HSE06@PBE gives the (001) surface of rock-salt MgSe (space group Fm-3m) (10.9 Å film) a computed VBM–CBM gap of 2.93 eV. Experimentally, bulk MgSe (zincblende, F-43m) has a band gap of 4.0 eV.

PBE+D4 gives tellurium replacing arsenic (Te(As)) (site 2 of 5) in monoclinic ordered In₀.₆Al₀.₄As (space group Cm) (1 in every 15 substituted) a computed widest DOS gap near the Fermi level E_F of 0.299 eV and a computed gap between the highest occupied and lowest unoccupied levels of 0.000 eV.

DFT-PBE gives a neutral As vacancy (next to 4 Ga) in Ga2AlAs3 (space group I-4m2) (under +1% of biaxial strain in the (001) plane, 30-atom cell, from the pure elements) an E_form of 3.34 eV.

DFT-PBEsol gives monoclinic SnCSi₆ (space group Pm) (remark: doubtful: the cell and its end members may not have kept one structure) an energy relative to the composition-weighted average of SnSi₃ and CSi₃ in their P21/m forms of -226.1 meV atom⁻¹.

DFT-PBE predicts that AlB2P3 (space group Cmc21) has a mass density of 2.724 g/cm^3, a mean nearest-neighbor separation of 2.052 angstrom, an a of 10.32 angstrom, a b-axis length of 5.953 angstrom, a lattice parameter c of 5.617 angstrom and an avg. distance from B to its 4 NNs of 2.004 angstrom.

DFT-PBEsol gives chlorine replacing nitrogen (Cl(N)) (next to 4 Hf and 2 Ti) in tetragonal ordered Hf₀.₅Ti₀.₅N (space group P4/mmm) (biaxial ε_∥ = +2% on (001), doping level 1/16) an energy of substitution of 4.73 eV.

HSE06@PBE gives a 2D form of 2H-WTe₂ (4-layer) a valence band maximum below the vacuum level of 4.67 eV.

DFT-PBE predicts that barium replacing lanthanum (Ba(La)) in monoclinic NaLaScNbO₆ (space group C2/m) (1 in every 4 substituted) (remark: doubtful: it includes the strain energy of another functional's geometry) has an energy of substitution of 3.69 eV.

DFT-r2SCAN gives tetragonal CoCuAl₂ (space group P4/mmm) (remark: doubtful: it includes the strain energy of another functional's geometry) a heat of formation of -0.41 eV per atom.

rSCAN gives the (11-20) face of rhombohedral CuGaTe₂ (space group R-3m) (4.0 Å thick) an electron affinity of 3.93 eV.

DFT-PBE gives a neutral germanium monovacancy (V(Ge)) in trigonal ordered Ge₀.₂₅Si₀.₇₅ (space group P3m1) (36-atom supercell) (remark: doubtful) a net μ_spin per cell of 0.500 μ_B and a largest local magnetic moment (spin contribution) of 0.111 μ_B.

DFT (LDA) predicts that trigonal NbSi₂ (space group P3₂12) (remark: doubtful: the average over energy may be far from the value at the Fermi level itself, and can even change the other way) has a density of states within about 0.4 eV of the Fermi energy of 0.322 states/eV per atom.

DFT (LDA) predicts that mercury replacing indium (Hg(In)) (site 1 of 2) in tetragonal ZnIn₂Se₄ (space group I-4) (1 in every 10 substituted) has an energy of substitution of 1.64 eV.

MACE-MPA-0 (machine-learned potential) gives the (111) face of face-centered cubic Ru (6.5 Å thick) a γ_surf of 2.42 J/m2.

DFT-PBE predicts that rhombohedral ordered In₀.₅Ga₁.₅O₃ (space group R3) (remark: doubtful: it includes the strain energy of another functional's geometry) has a heat of formation of -1.68 eV per atom.

DFT-r2SCAN predicts that a (100) film of MgFeF4 (about 10 Å thick ({110} on the underlying tetragonal axes), with H for the outermost F) has a valence band maximum below the vacuum level of 4.67 eV.